Sc6AsN5 (space group P31m) was studied in LAK, where its electron band mass equals 1.06 m_e.
Within SevenNet-0 (machine-learned potential), Ba5Bi2O2 (space group P4/mmm) is found to have a lowest optical phonon frequency at Γ (imaginary shown as negative) of 30.29 cm^-1.
Within HSE06, Mg8SSe7 (space group P3m1) is found to have an electron band mass of 0.22 m_e.
HfFeMg4 (space group F-43m) was studied in r²SCAN (remark: not the ground state), where its average volume per atom equals 20.0 Å3/atom.
Zn2AgS4 (space group Fd-3m) was studied in HSE06 (remark: doubtful: it includes the strain energy of another functional's geometry), where its formation energy from the elements equals 0.03 eV atom⁻¹.
Within PBEsol, Sr2AuO2I (space group R-3m) is found to have an average volume per atom of 24.2 Å3/atom.
Cd2AlIn3S8 (space group R-3m) was studied in BEEF-vdW (remark: doubtful), where its hole conductivity effective mass (directional harmonic mean) equals 1.283 m_e.
Y6CP2S3 (space group C2/m) (applied [100]–[010] shear of +1.5%) was studied in r²SCAN, where its average DOS within approximately ±0.4 eV of the Fermi level equals 0.249 states/eV per atom, its strain energy per atom equals 0.832 meV per atom and its shearing stress equals 0.840 GPa.
V3Ta5 (space group P4/mmm) was studied in PET-OMat-S (machine-learned potential) (remark: without LO-TO splitting), where its top zone-centre optical mode equals 215 cm^-1.
Within HSE06, RhSnTe (space group P21/c) (at 1.5 GPa) is found to have an average volume per atom of 21.8 Å3/atom.
Within PBEsol, Hg2Zn2S3Te (space group R3m) is found to have an average volume per atom of 24.2 Å3/atom.
Within PBEsol, a nanosheet of SnInSbTe4 is found to have a calculated bandgap of 0.26 eV.
Fe2Mn (space group C2/m) (+3% axial strain in the [010] direction) was studied in PET-OMat-S (machine-learned potential), where its strain energy per atom equals 1.540 meV per atom and its uniaxial stress σ (positive in tension) equals 2.150 GPa.
Within PET-OMat-S (machine-learned potential), PbGe2Te3 (space group P21/m) (remark: without LO-TO splitting) is found to have a top zone-centre optical mode of 158 cm^-1.
BaGe6 (space group Cmcm) was studied in HSEsol, where its calculated bandgap equals 0.00 eV.
Hf4TiN4 (space group I4/m) was studied in BEEF-vdW, where its average DOS within approximately ±0.2 eV of the Fermi level equals 0.482 states/eV per atom.